{"compound": "gaseous In(allyl)Me", "system": "name: (allyl)(methyl)indium", "method": "r²SCAN-D4//ωB97X-D3(BJ)", "remark": "not checked against measurements", "vertical ionization energy [eV]": 6.71, "adiabatic ionization energy [eV]": 6.00, "vertical electron affinity [eV]": 1.06}
{"compound": "gaseous AlMe2", "system": "name: dimethylaluminium", "method": "ωB97M-V//ωB97X-D3(BJ)", "remark": "not checked against measurements", "vertical ionization energy [eV]": 6.86, "vertical electron affinity [eV]": 0.62, "adiabatic electron affinity [eV]": 0.93, "anion vertical detachment energy [eV]": 1.14}